Calculated properties

- 4H-SiC, Be–O complex (Be_Si–O_i), 4H polytype, charge 0, on the Si site with 4 C at 1.89 to 1.90 Å, atom: Be with 1 O at 1.50 Å and 2 C at 1.71 Å, part of the defect: r2SCAN ground-state Bader charge of Be 1.64 e
- hydroxyl-covered monoclinic HfO2(001) with a bridging OH density of 7.6 × 10¹⁴ cm⁻², Cl atom (in AlCl2; bonded to Al) of reacted AlCl3 (split into AlCl2 (on Hf and O) and Cl (on Hf)), adsorbate coverage of 0.95 per nm²: PBEsol ΔSCF on r²SCAN+rVV10 geometries (remark: not checked against measurements; other products may be lower) Cl 2p3/2 XPS chemical shift referenced to the Cl atom bonded to Al in the free AlCl3 molecule -2.91 eV